According to ωB97M-V//ωB97X-D3(BJ), the gas-phase dissociation RhCl(CO)⁺ → RhCl⁺ + CO (remark: not checked against measurements) has a dissociation energy at 0 K of 1.61 eV.
According to HSE06 ΔSCF on r2SCAN+rVV10 geometries, a surface O atom (bonded to 3 Al, and to Ga of the adsorbate; level with the adsorbate-free surface's top heavy atom; one of 3 alike) beside reacted GaMe3 (split into CH3Ga (on O) and 2 × CH3 (on Al)) on bare α-Al2O3(0001) (coverage 0.73 per nm²) (remark: its lab check passed, but had no case like this; other products may be lower) has a core-level O 1s binding energy (from the vacuum level of the adsorbate-free surface, calibrated to one measured line) of 535.89 eV and a core-level O 1s binding-energy shift (relative to the substrate's own line) of 0.66 eV.